Simulation summary

Compound; System; Theory; Remark; Lowest stable q [e]
ferroelectric orthorhombic hafnium oxide; complex of Si substituting for Hf and Mg substituting for Hf; hybrid DFT (HSE06); "some electrons of Mg_Hf–Si_Hf(-4) may be the host's own; Mg_Hf–Si_Hf(-4) may not be converged; shallow levels aren't counted"; -4